Computed values

ωB97M-V/SMD//B3LYP-D4 gives the transition state in the aqueous cleavage of the Nb-O bond of NbO(OH)2-ONbO(OH)2 (a cluster model of Nb2O5) by OH⁻ (3 further explicit waters, etchant at 1 mol/L, hydrolysis; at this point: Nb-O breaks) a Wiberg bond order between the central Nb and the leaving O of 0.07.